First-principles data

silicon (001)-2x1 passivated with chlorine except at the sites involved, reaction SiH3Cl(g) → SiH2Cl* + H* (dissociative adsorption) at the two atoms of one dimer (bare Si and bare Si), 2.36 nm² cell by HSE06-D3(BJ)//r2SCAN+rVV10 (remark: not checked against measurements) → binding energy of the reactant to the surface (negative if bound) -0.79 eV, reaction energy relative to the separated reactants -2.57 eV
silanol-terminated SiO2(101) in the α-cristobalite structure, α_OH = 4.9 OH/nm² (single silanols only), reaction O-H* + SiMe3(NC4H8) → O-SiMe3* + pyrrolidine (first ligand exchange), 1.63 nm² cell by ωB97M-V//r2SCAN+rVV10 (remark: not checked against measurements) → E_ads of the unreacted molecule (negative = bound) -1.04 eV, energy of reaction between isolated reactants and isolated products -0.86 eV, energy of reaction from isolated reactants to isolated products, at the best site identified -0.96 eV